First-principles data

Compound; Case; Theory; Remark; Energy change from the stoichiometric interface, relative to N2 and O2 at 0 K, uncorrected [eV per N replaced]
a shorted capacitor of wurtzite Al0.67Sc0.33N (0001) between Mo(110) electrodes; 8 cation planes thick, ordered alloy with zigzag chains of the rarer cation, bcc Mo strained to fit the film, abrupt single-domain model, with 1/3 N removed and 1/3 O added for each outermost cation at its top interface, polarized toward the top interface; RPBE on r2SCAN+rVV10 geometries; "not checked against measurements; includes any change in the interface's reconstruction"; -2.96